[HSE06] zinc-blende GaAs, Na substitutional on Ga (NaGa), charge -1, spin 1/2, about C3v symmetry, nucleus: Ga with 4 As at 2.44 to 2.46 Å, 2.44 Å from the atom with the most spin, mean of 3 alike (remark: the isotropic part lacks core polarization): ⁶⁹Ga principal hyperfine coupling constant (smallest in magnitude) = -52.7 MHz, ⁶⁹Ga principal hyperfine coupling constant (second largest in magnitude) = -53.5 MHz, largest-magnitude principal value of the ⁶⁹Ga hyperfine tensor = -59.5 MHz
[HSE06] beta-Ga2O3, Li–vacancy complex (LiGa–VO), charge -1, spin 1/2, on the O site with 3 Ga at a mean 1.91 Å and the Ga site with 6 O at a mean 2.00 Å, about C1 symmetry, nucleus: Ga with 3 O at 1.85 to 1.90 Å, with the most spin (remark: this charge is never the stable one; the isotropic part lacks core polarization): ⁶⁹Ga principal hyperfine coupling constant (smallest in magnitude) = 2936 MHz, ⁶⁹Ga principal hyperfine coupling constant (second largest in magnitude) = 2937 MHz, largest-magnitude principal value of the ⁶⁹Ga hyperfine tensor = 3193 MHz
[HSE06] InGaZnO4 (P2/m, No. 10), Ga–Li complex (GaZn–LiZn), Ga and Zn ordered in rows, charge +1, spin 1/2, about C1 symmetry, nucleus: Ga with 5 O at 1.87 to 2.12 Å, 1.92 Å from the atom with the most spin (remark: the isotropic part lacks core polarization): ⁶⁹Ga principal hyperfine coupling constant (smallest in magnitude) = -79.5 MHz, ⁶⁹Ga principal hyperfine coupling constant (second largest in magnitude) = -81.1 MHz, largest-magnitude principal value of the ⁶⁹Ga hyperfine tensor = -83.9 MHz
[HSE06] wurtzite GaN, Be–Zn complex (BeGa–ZnGa), charge -1, spin 1/2, about C1 symmetry, nucleus: Ga with 4 N at 1.94 to 1.95 Å, 1.95 Å from the atom with the most spin (remark: the isotropic part lacks core polarization): ⁶⁹Ga principal hyperfine coupling constant (smallest in magnitude) = -100 MHz, ⁶⁹Ga principal hyperfine coupling constant (second largest in magnitude) = -101 MHz, largest-magnitude principal value of the ⁶⁹Ga hyperfine tensor = -104 MHz
[HSE06] zinc-blende GaP, O–vacancy complex (OP–VGa), charge -1, spin 1/2, about C1 symmetry, nucleus: Ga with 4 P at 2.33 to 2.38 Å, 2.33 Å from the atom with the most spin (remark: the isotropic part lacks core polarization): ⁶⁹Ga principal hyperfine coupling constant (smallest in magnitude) = -36.0 MHz, ⁶⁹Ga principal hyperfine coupling constant (second largest in magnitude) = -41.3 MHz, largest-magnitude principal value of the ⁶⁹Ga hyperfine tensor = -43.4 MHz
[HSE06] HfZrO4 (Pc, No. 7), Ga–Y complex (GaHf–YHf), polar orthorhombic phase, Hf and Zr in alternate (001) planes, charge -1, spin 1/2, about C1 symmetry, nucleus: Ga with 6 O at 1.95 to 2.10 Å, part of the defect, 1.95 Å from the atom with the most spin (remark: a lower, rearranged state exists; the isotropic part lacks core polarization): ⁶⁹Ga principal hyperfine coupling constant (smallest in magnitude) = -108 MHz, ⁶⁹Ga principal hyperfine coupling constant (second largest in magnitude) = -110 MHz, largest-magnitude principal value of the ⁶⁹Ga hyperfine tensor = -113 MHz